The (100) surface of Ba3In2Ge2 (Immm) (8.9 Å film) was studied in hybrid DFT (HSE06), where its density of states N(E) averaged over approximately E<sub>F</sub> ± 0.2 eV equals 0.758 states/eV per atom. A slab cut parallel to the (10-11) plane of Ba<sub>4</sub>Au<sub>3</sub> (thickness ≈ 9 Å, Ca substituted for the outermost Ba) was studied in BLYP, where its density of states N(E) averaged over approximately E<sub>F</sub> ± 0.2 eV equals 0.789 states/eV per atom. Within DFT-PBEsol, a (100)-oriented HfTa<sub>2</sub>N surface (P4/nmm) (film 6.5 angstroms in thickness) is found to have a density of states N(E) averaged over approximately E<sub>F</sub> ± 0.2 eV of 0.869 states/eV per atom. a (11-20)-oriented InGeGaTe<sub>3</sub> surface (P3m1) (film 8.4 angstroms in thickness) was studied in WC, where its density of states N(E) averaged over approximately E<sub>F</sub> ± 0.2 eV equals 0.229 states/eV per atom. a (10-10)-oriented YAu<sub>4</sub>Zn<sub>3</sub> surface (R-3m) (film 3.8 angstroms in thickness) was studied in DFT (r2SCAN) (remark: doubtful), where its density of states N(E) averaged over approximately E<sub>F</sub> ± 0.2 eV equals 0.421 states/eV per atom. A nanosheet of Zr<sub>3</sub>TaS<sub>8</sub> (R-3m) (2-layer-thick film) was studied in r2SCAN+D3(BJ), where its density of states N(E) averaged over approximately E<sub>F</sub> ± 0.2 eV equals 0.359 states/eV per atom. a (001)-oriented YNiIn<sub>2</sub> surface (Cmcm) (film 10.9 angstroms in thickness) was studied in hybrid DFT (HSE06), where its density of states N(E) averaged over approximately E<sub>F</sub> ± 0.2 eV equals 0.604 states/eV per atom. a (11-20)-oriented Co<sub>4</sub>Pt<sub>2</sub>Cu surface (R-3m) (film 5.2 angstroms in thickness) was studied in DFT (r2SCAN), where its density of states N(E) averaged over approximately E<sub>F</sub> ± 0.2 eV equals 0.723 states/eV per atom, its DOS spin polarization near E<sub>F</sub> equals -55.49 % and its largest atomic spin magnetic moment equals 2.079 μB.